Simulation summary

## Ti2Cu2C in R-3m
PBEsol results
energy of formation: -0.3 eV per atom

## intermetallic Ti3Rh in Pm-3m
rSCAN results
energy of formation: -0.3 eV per atom

## SrPdP (strontium palladium phosphide) in P6_3/mmc
TPSS results
energy of formation: -1.0 eV per atom

## HfNiSn in P63/mmc
LDA results
remark: doubtful: it includes the strain energy of another functional's geometry
energy of formation: -0.5 eV per atom

## In7NAs6 in R3m
r2SCAN+SOC results
remark: doubtful: it includes the strain energy of another functional's geometry
energy of formation: -0.2 eV per atom

## Ni2AuAl in P4/mmm
RPA@r2SCAN results
energy of formation: -0.4 eV per atom

## Mg2ZnCdSe4 (magnesium zinc cadmium selenide) in I-4
PBEsol results
energy of formation: -0.9 eV per atom

## Ta2TiC3 (tantalum titanium carbide) in P4/nmm
BEEF-vdW results
energy of formation: -0.7 eV per atom

## FeCo2PtN (iron cobalt platinum nitride) in P4/mmm
PBEsol results
energy of formation: -0.2 eV per atom

## InAlTe2 (indium aluminum telluride) in I4/mcm
PBEsol results
energy of formation: -0.3 eV per atom

## Zr3RhIn3Ge2 (zirconium rhodium indium germanide) in P-62m
MS-PBEl results
remark: doubtful: it includes the strain energy of another functional's geometry
energy of formation: -0.5 eV per atom

## Br3ClCsCu2Tl in P1
PET-OMAD-S (machine-learned potential) results
energy of formation: -0.9 eV per atom

## BGa3P4 in P-4m2
PBEsol results
energy of formation: -0.3 eV per atom

## intermetallic ZrTa2Ti3 in P4/mmm
SevenNet-0 (machine-learned potential) results
remark: doubtful: it relaxed to a cell whose proportions differ from the given one's by over 8%
energy of formation: 0.0 eV per atom

## BGa3NSb3 in Cm
HSE06 results
energy of formation: 0.2 eV per atom

## AuKO8Se2 in P-1
r2SCAN results
remark: doubtful: the cell's symmetry or starting geometry may have kept it from a lower structure
energy of formation: -0.8 eV per atom

## HfMo2Se2Te4 in P-6m2
HSE06 results
remark: doubtful: it includes the strain energy of another functional's geometry
energy of formation: -0.7 eV per atom

## intermetallic V6RuPd in Pm-3
PBEsol results
energy of formation: -0.2 eV per atom

## ZnYAl4 in Immm
SG4 results
energy of formation: -0.2 eV per atom

## intermetallic Zr2VMn in R-3m
HSE06 results
remark: doubtful
energy of formation: -0.1 eV per atom

## Ba2SrMgO (barium strontium magnesium oxide) in P4/mmm
LDA results
energy of formation: -1.2 eV per atom

## Ti4GaGe (titanium gallium germanide) in P-6m2
r2SCAN results
energy of formation: -0.5 eV per atom

## InGa3Al2N6 (indium gallium aluminum nitride) in Cm
PET-OMAD-S (machine-learned potential) results
energy of formation: -0.8 eV per atom

## CsRbCa2Sb2 in P4mm
r2SCAN+SOC results
energy of formation: -1.0 eV per atom

## Cd3MgSeTe3 in Amm2
HSE06 results
energy of formation: -0.7 eV per atom

## CdCl6NaRbSn in R3
PBEsol results
energy of formation: -1.4 eV per atom

## Fe2Co3Si in P-3m1
vdW-DF-cx results
remark: doubtful: it includes the strain energy of another functional's geometry
energy of formation: -0.3 eV per atom

## Au2S4SiZn in Pmn2_1
r2SCAN results
energy of formation: -0.4 eV per atom

## C15b Laves phase CaMgNi4
PET-OMat-S (machine-learned potential) results
energy of formation: -0.2 eV per atom

## TaPt2 in Cmcm
vdW-DF-C09 results
remark: doubtful: it includes the strain energy of another functional's geometry
energy of formation: -0.8 eV per atom

## Ta2RhNiCu2Al2 in P-4m2
PBEsol results
energy of formation: -0.4 eV per atom

## Y3InO (yttrium indium oxide) in Pm-3m
HSE06 results
remark: doubtful: it includes the strain energy of another functional's geometry
energy of formation: -1.5 eV per atom